First-principles data

* clean Pt(111) surface, one impact of a neutral 6.8 eV Xe atom, θ_i = 45° from the normal, impact parameters b_1 = 1.71 Å and b_2 = 0.47 Å (both top-layer Pt), T_s = 0 K, depth = 0 at the topmost host atom, negative above: r2SCAN molecular dynamics (remark: one trajectory, not a mean) nearest-neighbor distance d_NN of the projectile at 1.3 fs 4.46 Å, nearest-neighbor distance d_NN of the projectile at 24 fs 3.99 Å, nearest-neighbor distance d_NN of the projectile at 44.4 fs 3.64 Å, nearest-neighbor distance d_NN of the projectile at 64.9 fs 3.15 Å, nearest-neighbor distance d_NN of the projectile at 85.6 fs 2.63 Å, nearest-neighbor distance d_NN of the projectile at 107.8 fs 2.26 Å
* clean W(100) surface, one impact of a neutral 15 eV He atom, normal incidence, impact parameters 0.90 Å to top-layer W and 1.31 Å to W at depth 1.5 Å, slab at 0 K, depth measured from the topmost host atom, positive inward: r2SCAN molecular dynamics (remark: one trajectory, not a mean) nearest-neighbor distance d_NN of the projectile at 13.7 fs 1.52 Å, nearest-neighbor distance d_NN of the projectile at 16.7 fs 1.41 Å, nearest-neighbor distance d_NN of the projectile at 22.5 fs 1.69 Å, nearest-neighbor distance d_NN of the projectile at 28.3 fs 1.59 Å, nearest-neighbor distance d_NN of the projectile at 36 fs 2.74 Å, nearest-neighbor distance d_NN of the projectile at 41 fs 3.56 Å
* bare Si(100), with buckled dimers (p(2×2)), one impact of a neutral 50 eV Ar atom, incident along the normal, on a line that passes 1.79 Å from Si at the top and 0.84 Å from Si 1.4 Å below the top, slab at 0 K, depths below the host's highest atom, negative above it: r2SCAN molecular dynamics (remark: one trajectory, not a mean) nearest-neighbor distance d_NN of the projectile at 27.3 fs 1.51 Å, nearest-neighbor distance d_NN of the projectile at 74.9 fs 2.35 Å, nearest-neighbor distance d_NN of the projectile at 207 fs 2.85 Å, nearest-neighbor distance d_NN of the projectile at 279 fs 2.83 Å, nearest-neighbor distance d_NN of the projectile at 357 fs 4.09 Å